Compound	Symmetry	System	Theory	Remark	Result
(100) Cu4Ni2Ca surface	I4/mmm, No. 139	slab thickness = 9.3 Å	r2SCAN	-	average nearest-neighbour interatomic distance 2.450 Å; extent of the slab's atomic coordinates along the surface normal 8.548 Å; minimum nearest-neighbour distance 2.361 Å
Ta2WVS8	P-6m2	Bi substituting for Ta, 1 in 6	r2SCAN+D3(BJ)	-	unit-cell edge length a 3.298 Å; lattice parameter c 24.46 Å; mean dopant–neighbour distance over the 6 closest atoms 2.718 Å; lattice volume change on a per-atom basis 2.981 %
Fe3Y2Si	P63/mmc, No. 194	gadolinium on the yttrium site (Gd_{Y}), 1 out of 12	TM	-	electronic DOS in a window of about ±0.4 eV centered on the Fermi energy 0.838 states/eV per atom; spin polarization near the Fermi level -26.36 %; total spin moment per cell 32.86 μB; highest spin magnetic moment among all atomic sites 6.667 μB
NbFe4Pd	F-43m	neutral Fe-on-Pd antisite, 24-atom cell, from the pure elements	SevenNet-0 (machine-learned potential)	-	E_form -0.30 eV
(11-20) Al2Ag2Co surface	R3m, No. 160	slab thickness = 5.6 Å	r2SCAN	-	γ_surf 1.10 J m⁻²
(110) Pd2P surface	Fm-3m, No. 225	slab thickness = 10.0 Å	PET-OMAD-S (machine-learned potential)	-	γ_surf 0.92 J m⁻²
Al3NiSc3Si2	-	(10-10) surface slab, ≈11-Å-thick layer with the outermost Sc substituted by Mg, indices in the ordered crystal's lattice basis	LDA	-	electronic DOS in a window of about ±0.2 eV centered on the Fermi energy 0.469 states/eV per atom
AuTlThSeS2	Cmcm, No. 63	-	HSE06	-	calculated E_g 2.14 eV
C4A3	I-43m, No. 217	-	r2SCAN0	-	calculated largest energy gap near the Fermi level 6.598 eV; calculated highest occupied to lowest unoccupied eigenvalue gap 6.598 eV
GdSeO3Cl	Pnma, No. 62	nitrogen on the oxygen site (N_{O}) (2-fold site), 1 out of 12	SevenNet-0 (machine-learned potential)	-	substitutional energy 4.37 eV
YMnGe	Pnma	neutral Y vacancy, 24-atom cell	PBEsol	-	electronic DOS in a window of about ±0.4 eV centered on the Fermi energy 0.773 states/eV per atom; spin polarization near the Fermi level 1.39 %; total spin moment per cell 0.704 μB; highest spin magnetic moment among all atomic sites 3.279 μB
Sn8InCu2Au5	P-1, No. 2	zinc on the copper site (Zn_{Cu}), 1 out of 4	r2SCAN	-	unit-cell edge length a 4.377 Å; b-axis length 7.678 Å; lattice parameter c 11.69 Å; mean dopant–neighbour distance over the 8 closest atoms 2.812 Å; lattice volume change on a per-atom basis 1.037 %
WMo3S4Se4	P-6m2	neutral Mo vacancy (next to 3 S and 3 Se), 36-atom cell, from the pure elements	r2SCAN+D3(BJ)	-	E_form 6.04 eV
AlW3	Pm-3n, No. 223	zinc on the aluminum site (Zn_{Al}), 1 out of 8	r2SCAN	-	electronic DOS in a window of about ±0.4 eV centered on the Fermi energy 0.353 states/eV per atom
V4Cr3Ga	P4/mmm	neutral Cr-on-Ga antisite, 32-atom cell, from the pure elements	PBEsol	-	E_form 0.21 eV
Cu2SiSe3	Cmc21	(100) surface, 11.5 Å film	vdW-DF3-opt1	-	electron affinity 4.00 eV
half-Heusler CoNbGe	-	-	PBEsol	-	minimum optical phonon frequency ω_min at the Γ point (imaginary modes negative) 235.0 cm-1
(111) CrSc2H6 surface	Fm-3m, No. 225	slab thickness = 11.2 Å	LDA	doubtful: it includes the strain energy of another functional's geometry	γ_surf 1.23 J m⁻²
Ti2TaMoC3	P-1	-	MS-PBEl	doubtful: it includes the strain energy of another functional's geometry	ΔH_f -0.62 eV atom⁻¹
Cu2Ca2Sr	Cc, No. 9	neutral vacant calcium site (Va_{Ca}) (3-fold site), supercell size: 30 atoms	LDA	-	electronic DOS in a window of about ±0.4 eV centered on the Fermi energy 0.616 states/eV per atom
(11-20) NiCo3 surface	R-3m, No. 166	slab thickness = 6.1 Å	HSE06	-	vacuum work function 4.20 eV
Ga3InSr2S8	P222, No. 16	-	PBEsol	-	ΔH_f -1.13 eV atom⁻¹
HfGeTe	-	(100) surface slab, thickness ≈ 10 Å, Sn substituted for the outermost Ge	vdW-DF3-opt2	doubtful	electronic DOS in a window of about ±0.2 eV centered on the Fermi energy 0.308 states/eV per atom
(100) In2SrI4 surface	C2/m, No. 12	slab thickness = 6.1 Å	r2SCAN	-	electron affinity 3.08 eV
(010) Bi2In2Ba2P surface	C2/m, No. 12	slab thickness = 4.3 Å	PET-OMAD-S (machine-learned potential)	-	γ_surf 0.50 J m⁻²
NbTi2Sb	-	(110) surface slab, thickness ≈ 10 Å, indices referred to the ordered cell	PBEsol	-	electronic DOS in a window of about ±0.2 eV centered on the Fermi energy 0.968 states/eV per atom
TaLaBa2O6	R-3, No. 148	bismuth on the barium site (Bi_{Ba}), 1 out of 6	r2SCAN+rVV10	-	total spin moment per cell 1 μB; highest spin magnetic moment among all atomic sites 0.250 μB
RhPdSrGe2	P4/nmm, No. 129	neutral germanium antisite on the rhodium site (Ge_{Rh}), supercell size: 30 atoms	r2SCAN	-	electronic DOS in a window of about ±0.4 eV centered on the Fermi energy 0.429 states/eV per atom
Pd4MoW	P4/mmm, No. 123	-	BEEF-vdW	-	electronic DOS in a window of about ±0.4 eV centered on the Fermi energy 0.761 states/eV per atom
WTaSe2Te2	P3m1, No. 156	arsenic on the selenium site (As_{Se}) (site 2 of 4), 1 out of 12	r2SCAN+rVV10+SOC	doubtful: it includes the strain energy of another functional's geometry	substitutional energy 1.70 eV
(11-20) Al4Cu2Co surface	R-3m, No. 166	slab thickness = 4.1 Å	r2SCAN	-	spin polarization near the Fermi level 3.45 %; highest spin magnetic moment among all atomic sites 1.790 μB
Os2CeSi2	I4/mmm, No. 139	-	r2SCAN	-	calculated E_g 0.00 eV